{"compound": "Ta3WMo2", "space_group": "Amm2", "system": "(010) surface, 6.4 Å film", "method": "PET-OMAD-S (machine-learned potential)", "surface energy [J/m²]": 3.46}
{"compound": "MgCdSSe(11-20)", "space_group": "#160", "system": "slab thickness = 8.3 Å", "method": "PBEsol", "surface energy [J/m²]": 0.44}
{"compound": "FeNi(0 0 1)", "space_group": "#12", "system": "slab thickness = 12.8 Å", "method": "PBEsol", "surface energy [J/m²]": 2.76}
{"compound": "WC-type NbN", "space_group": "P-6m2", "system": "(11-20) surface, 10.3 Å film", "method": "PW91", "remark": "doubtful: it includes the strain energy of another functional's geometry", "surface energy [J/m²]": 2.87}
{"compound": "titanium nitride(0 0 1)", "system": "slab thickness = 8.5 Å", "method": "LDA (VWN)", "remark": "doubtful: it includes the strain energy of another functional's geometry", "surface energy [J/m²]": 1.81}
{"compound": "NbTaP2(0 1 0)", "space_group": "#7", "system": "slab thickness = 14.1 Å", "method": "PBE", "remark": "doubtful: it includes the strain energy of another functional's geometry", "surface energy [J/m²]": 2.34}
{"compound": "ruthenium(0001)", "system": "slab thickness = 12.9 Å", "method": "r2SCAN+rVV10", "surface energy [J/m²]": 3.16}
{"compound": "Mo2W(1 1 0)", "space_group": "#139", "system": "slab thickness = 11.1 Å", "method": "PET-OMat-S (machine-learned potential)", "surface energy [J/m²]": 2.94}
{"compound": "manganese(II) sulfide(1 1 0)", "space_group": "#225", "system": "slab thickness = 6.8 Å", "method": "PBEsol", "remark": "doubtful: it includes the strain energy of another functional's geometry", "surface energy [J/m²]": 0.99}
{"compound": "GaPt2Sb(1 0 0)", "space_group": "#31", "system": "slab thickness = 7.6 Å", "method": "PET-MAD-S 1.6 (machine-learned potential)", "surface energy [J/m²]": 1.08}
{"compound": "gallium phosphate(1 0 0)", "space_group": "#82", "system": "slab thickness = 10.0 Å", "method": "LDA", "remark": "doubtful: it includes the strain energy of another functional's geometry", "surface energy [J/m²]": 1.01}
{"compound": "HZO(1 1 0)", "space_group": "#88", "system": "slab thickness = 5.4 Å", "method": "PBEsol", "surface energy [J/m²]": 1.77}
{"compound": "VTiCN(1 1 0)", "space_group": "#123", "system": "slab thickness = 10.4 Å", "method": "PBEsol", "surface energy [J/m²]": 1.55}
{"compound": "hcp silver(0001)", "system": "slab thickness = 12.0 Å", "method": "SCC-DFTB (tight binding)", "surface energy [J/m²]": 1.08, "experiment": "Ag (Fm-3m): mean surface energy 1.14 J/m² (crystal-vapour)"}
{"compound": "AgLi3(1 1 0)", "space_group": "#225", "system": "slab thickness = 11.3 Å", "method": "PBEsol", "surface energy [J/m²]": 0.66}
{"compound": "KLaTi2O6", "space_group": "I-42m", "system": "(100) surface, 5.5 Å film", "method": "PBEsol", "surface energy [J/m²]": 0.83}
{"compound": "Sc2CSe(11-20)", "space_group": "#160", "system": "slab thickness = 5.7 Å", "method": "PBE", "surface energy [J/m²]": 0.76}
{"compound": "NbTaSi(11-20)", "space_group": "#156", "system": "slab thickness = 6.7 Å", "method": "MACE-MPA-0 (machine-learned potential)", "surface energy [J/m²]": 1.14}
{"compound": "zinc-blende indium nitride(1 1 0)", "system": "slab thickness = 5.3 Å", "method": "PET-OMAD-S+D3(BJ) (machine-learned potential)", "surface energy [J/m²]": 1.84}
{"compound": "In3PAsSb(1 0 0)", "space_group": "#44", "system": "slab thickness = 10.9 Å", "method": "revPBE+D3(BJ)", "remark": "doubtful: it includes the strain energy of another functional's geometry", "surface energy [J/m²]": 0.75}
{"compound": "Ge2BiSbTe5(0 1 0)", "space_group": "#8", "system": "slab thickness = 12.1 Å", "method": "MACE-MPA-0 (machine-learned potential)", "surface energy [J/m²]": 0.07}
{"compound": "InScYN3(0 1 0)", "space_group": "#44", "system": "slab thickness = 9.5 Å", "method": "r2SCAN", "surface energy [J/m²]": 1.06}
{"compound": "B32 lithium aluminide(1 1 0)", "system": "slab thickness = 8.9 Å", "method": "PET-OMat-S (machine-learned potential)", "surface energy [J/m²]": 0.72}
{"compound": "Ni4As3Bi(1 0 0)", "space_group": "#44", "system": "slab thickness = 5.5 Å", "method": "r2SCAN", "remark": "doubtful: it includes the strain energy of another functional's geometry", "surface energy [J/m²]": 0.91}
{"compound": "zinc telluride(10-10)", "space_group": "#186", "system": "slab thickness = 3.7 Å", "method": "PBEsol", "surface energy [J/m²]": 0.28, "experiment": "ZnTe (F-43m): surface energy 0.56 J/m² ((110) face, fracture energy, fracture experiments)"}
{"compound": "titanium aluminide(11-20)", "space_group": "#187", "system": "slab thickness = 10.1 Å", "method": "PBEsol", "remark": "doubtful: it includes the strain energy of another functional's geometry", "surface energy [J/m²]": 1.65}
{"compound": "Al4Ba(1 0 0)", "space_group": "#139", "system": "slab thickness = 4.5 Å", "method": "MACE-MPA-0 (machine-learned potential)", "surface energy [J/m²]": 0.74}
{"compound": "α-quartz silica(0001)", "space_group": "#154", "system": "slab thickness = 7.3 Å", "method": "PW91", "remark": "doubtful: it includes the strain energy of another functional's geometry", "surface energy [J/m²]": 2.22, "experiment": "SiO2 (quartz, P3121): mean surface energy 0.78 J/m² (powder)"}
{"compound": "WTiIr2O8", "space_group": "Immm", "system": "(010) surface, 9.7 Å film", "method": "PBEsol", "surface energy [J/m²]": 1.56}
{"compound": "wurtzite CdS", "space_group": "P63mc", "system": "(11-20) surface, 10.5 Å film", "method": "SevenNet-l3i5+D3(BJ) (machine-learned potential)", "surface energy [J/m²]": 0.51}
{"compound": "TiAl2", "space_group": "Cmmm", "system": "(010) surface, 12.1 Å film", "method": "PBEsol", "surface energy [J/m²]": 1.74}
{"compound": "hafnium titanate(0 0 1)", "space_group": "#13", "system": "slab thickness = 10.3 Å", "method": "RPBE", "remark": "doubtful: it includes the strain energy of another functional's geometry", "surface energy [J/m²]": 0.87}